Calculated properties

1. ordered CoBr0.5Cl2.5 [Amm2]: PET-OMat-S (machine-learned potential) (remark: doubtful: it includes the strain energy of another functional's geometry) heat of formation -0.74 eV atom⁻¹
2. Sc9AlIn2N12 [C2/m]: DFT (PBE) (remark: doubtful: it includes the strain energy of another functional's geometry) heat of formation -1.66 eV atom⁻¹
3. GePb3C3Sn [P3m1]: AM05 (remark: doubtful: it includes the strain energy of another functional's geometry) heat of formation 1.22 eV atom⁻¹
4. Ti2PtNiSi4 [Pm]: r2SCAN meta-GGA (remark: doubtful: it includes the strain energy of another functional's geometry) heat of formation -0.50 eV atom⁻¹
5. InGa3AlAs5 [Imm2]: PET-MAD-S 1.6 (machine-learned potential) heat of formation -0.45 eV atom⁻¹
6. CdZnNF [P3m1]: DFT (PBEsol) heat of formation -0.59 eV atom⁻¹
7. CoNi4Si10 [C2/m]: vdW-DF2 heat of formation -0.07 eV atom⁻¹
8. Hf2Ti3CN4 [R-3m]: r2SCAN+D3(BJ) heat of formation -1.80 eV atom⁻¹